When tetragonal ThOsP in I4<sub>1</sub>md is calculated with DFT (r2SCAN), the magnetic moment is 0.00 μB per atom.
We ran DFT (PBEsol) on cubic Li<sub>7</sub>Zn<sub>5</sub>Ge<sub>3</sub> in P-43m and found that its formation energy is -0.30 eV per atom.
We ran DFT (r2SCAN) on TlNbWO6 in Imma and found that its volume is 15.5 Å³ per atom.
We ran DFT (r2SCAN) on orthorhombic Sr<sub>3</sub>Tl<sub>5</sub> in Cmcm and found that its magnetic moment is 0.00 μB per atom.